Computed values

Formula, Space group, Case, Functional, Result
BaPdN, P42/mmc, "Cl substituting for N, 1 in 8", DFT (r2SCAN), DOS within ~0.4 eV of E_F 0.446 states/eV per atom
Hf3NiC, "Cmcm, orthorhombic", -, DFT (PBEsol), DOS within ~0.4 eV of E_F 0.670 states/eV per atom
Hf2Zr2NbN5, C2, "Na substituting for Zr (site 1 of 2), 1 in 6", HISS, DOS within ~0.4 eV of E_F 0.194 states/eV per atom
Ti3Pd5, "P4/mmm, tetragonal", "Cd dopant on a Ti site (next to 9 Pd and 5 Ti), dopant: Cd, 8.33%", r2SCAN+SOC, DOS within ~0.4 eV of E_F 0.623 states/eV per atom
Hf2RuZn, P4/mmm, "neutral Zn-on-Ru antisite, 32-atom cell", DFT (r2SCAN), DOS within ~0.4 eV of E_F 0.376 states/eV per atom
3R-LiTiS2, R-3m, "Br substituting for S, 12.5% Br", PBEsol+SOC, DOS within ~0.4 eV of E_F 0.555 states/eV per atom
NbMo3C2N2, "P-6m2, hexagonal", "neutral vacancy on the Mo sublattice (next to 6 C), calculated in a cell of 32 atoms", DFT (r2SCAN), DOS within ~0.4 eV of E_F 0.342 states/eV per atom
Ir3Co, P-6m2, "Ru substituting for Co, 1 in 9", DFT (r2SCAN), DOS within ~0.4 eV of E_F 0.997 states/eV per atom; spin polarization P close to the Fermi level 4.89 %; total spin moment m_s of the cell 19.93 Bohr magnetons; max. atomic spin moment m_s 2.106 Bohr magnetons
Au4Cu, C2/m, -, DFT-LDA, DOS within ~0.4 eV of E_F 0.283 states/eV per atom
WRu5Al4, "P4/mmm, tetragonal", "neutral vacancy on the Ru sublattice (site 2 of 3), calculated in a cell of 40 atoms", DFT (r2SCAN), DOS within ~0.4 eV of E_F 0.655 states/eV per atom
Ca2Pd3AuSi4, "P-4m2, tetragonal", -, HSE12s, DOS within ~0.4 eV of E_F 0.379 states/eV per atom
Sr2Pd3AuGa4, P-4m2, "neutral Au interstitial, 30-atom cell", r2SCAN+rVV10, DOS within ~0.4 eV of E_F 0.442 states/eV per atom
SnGe11, "R3, rhombohedral", "neutral vacancy on the Sn sublattice, calculated in a cell of 48 atoms", hybrid DFT (HSE06), DOS within ~0.4 eV of E_F 0.136 states/eV per atom
Mo5RuAl2, "P-4m2, tetragonal", "Ge dopant on an Al site, 1 in every 8 substituted", DFT (r2SCAN), DOS within ~0.4 eV of E_F 0.546 states/eV per atom
HfTiN2, "P6_3/mmc, hexagonal", -, LAK, DOS within ~0.4 eV of E_F 0.100 states/eV per atom
LaCuIn, "P31m, trigonal", "Sn dopant on an In site, 1 in every 9 substituted", DFT (r2SCAN), DOS within ~0.4 eV of E_F 0.593 states/eV per atom
Cs2RuCl5Br, I4mm, -, SCAN+rVV10, DOS within ~0.4 eV of E_F 0.348 states/eV per atom; spin polarization P close to the Fermi level -99.73 %; max. atomic spin moment m_s 1.471 Bohr magnetons
Zr3Ti5N8, "R-3m, rhombohedral", "C dopant on a N site (site 3 of 4), dopant: C, 12.5%", hybrid DFT (HSE06), DOS within ~0.4 eV of E_F 0.290 states/eV per atom
Zr2VAl3, "R-3m, rhombohedral", "Ge dopant on an Al site, 1 in every 12 substituted", DFT (PBEsol), DOS within ~0.4 eV of E_F 0.893 states/eV per atom
Sn2Ge3C, Cm, "Si substituting for Ge (next to 1 Ge and 3 Sn), 1 in 18", DFT (PBEsol), DOS within ~0.4 eV of E_F 0.085 states/eV per atom
Ca6InO8, "Fm-3m, cubic", "neutral interstitial H, calculated in a cell of 30 atoms", DFT (r2SCAN), DOS within ~0.4 eV of E_F 0.461 states/eV per atom
Sr3Mg4La, "P4/mmm, tetragonal", "Na dopant on a Sr site (8-fold site), 1 in every 12 substituted", DFT (r2SCAN), DOS within ~0.4 eV of E_F 0.899 states/eV per atom
L12 Fe3Pt, Pm-3m, "Zn substituting for Pt, 1 in 8", hybrid DFT (HSE06), DOS within ~0.4 eV of E_F 0.292 states/eV per atom; spin polarization P close to the Fermi level -28.39 %; total spin moment m_s of the cell 77.33 Bohr magnetons; max. atomic spin moment m_s 3.289 Bohr magnetons
Cu2SiSe3, Imm2, "As substituting for Se (next to 3 Cu and 1 Si), 1 in 15", hybrid DFT (HSE06), DOS within ~0.4 eV of E_F 0.102 states/eV per atom